We ran LDA on trigonal AsBrTa (space group P3̄m1) and found that its calculated band gap is 0.0 eV.
We ran LDA on hexagonal CoMoSi (space group P6̄2m) (uniaxial strain ∥ [112̄0]: -0.75%) and found that its calculated band gap is 0.0 eV.
When orthorhombic O₆Si₂Ti (space group C222) is calculated with GW (G0W0@PBE), the calculated smallest direct gap is 7.237 eV.
We ran r2SCAN on a 2D slab of MoS₂Se₂Ta (+2% equibiaxial in-plane strain) and found that its calculated band gap is 0.0 eV.